crystal & space group & system & theory & E_f [eV per atom] \\
\hline
F7LuZr & P-42_1m & - & r2SCAN & -4.1 \\
HfW2O8 & P-3m1 & - & rev-vdW-DF2 & -2.6 \\
TbRhPb & P-62m & - & r2SCAN & -0.8 \\
BiBrCdO2 & Amm2 & - & HSE06+D3 & -1.1 \\
CoLu2 & I4/mcm & - & r2SCAN & -0.1 \\
La3Sb2Sr & P4/nmm & - & PBE & -0.9 \\
AlB4Cr3 & Pmmm & - & r2SCAN & -0.4 \\
CaO7P2Zn & C2 & - & r2SCAN & -2.6 \\
F6NiRb2 & Fm-3m & - & r2SCAN+U & -2.4 \\
C2CoLiO6 & R-3 & - & r2SCAN & -1.6 \\
NbS3 & P-1 & nonmagnetic calculation & PBE & -0.8 \\
O3Rb2Zr & P6_3/mcm & - & r2SCAN & -2.6 \\